Calculated properties

Compound; Case; Functional; Remark; Mean length of the stretching bonds [Å]
a-SiO₂ (4.1 OH/nm²); band of the O-H stretch of OH bonded to Si (one mode per cell) at the reacting site after the step (O)2Hf(NEtMe)2* + H2O → (O)2Hf(NEtMe)(OH)* + HNEtMe (earlier: Hf(NEtMe)4 binds at O-H and loses NEtMe as HNEtMe, then the grafted group loses NEtMe as HNEtMe to another O-H), 1.5 nm² cell; rev-vdW-DF2; "one small patch, and a learned potential made the glass; the product may have lower forms"; 0.973